Computed values

r²SCAN+U gives the (101) facet of CuNi₄O₅ (copper nickel oxide) (#12) a surface energy per unit area of 0.88 J m⁻².

r2SCAN meta-GGA gives the (112) surface of Cs2Au2Hg (I4/mmm) a surface energy per unit area of 0.07 J m⁻².

r2SCAN meta-GGA gives the (010) facet of CuAl₂PN₄ (#7) a surface energy per unit area of 1.74 J m⁻².

r²SCAN+rVV10 gives the (021) facet of intermetallic Cs₂Ba₃Bi₄ (#62) a surface energy per unit area of 0.52 J m⁻².

r²SCAN+rVV10 predicts that the (011) facet of CsAgMoS₄ (cesium silver molybdenum sulfide) (#3) has a surface energy per unit area of 0.21 J m⁻².

r2SCAN meta-GGA gives the (121) facet of ZrTiO₄ (zirconium titanium oxide) (#29) a surface energy per unit area of 1.27 J m⁻².

r2SCAN meta-GGA gives the (102) facet of NbVAsP (#11) a surface energy per unit area of 1.53 J m⁻².

r2SCAN meta-GGA predicts that the (110) facet of intermetallic Th₅FePd₁₄ (#12) has a surface energy per unit area of 1.46 J m⁻².